| Crystal | Symmetry | Method | Spin splitting at the valence edge in r2SCAN [meV] | Spin splitting at the conduction edge in r2SCAN [meV] | Rashba coefficient of the conduction edge in r2SCAN [eV Å] | Share of the conduction edge's spins on one axis in r2SCAN [%] | Overall share of the conduction edge's spins on one axis in r2SCAN [%] |
|---|---|---|---|---|---|---|---|
| rhombohedral BiAlO3 | R3c | r²SCAN with spin-orbit coupling | 24 | 36 | 0.49 | 57 | 48 |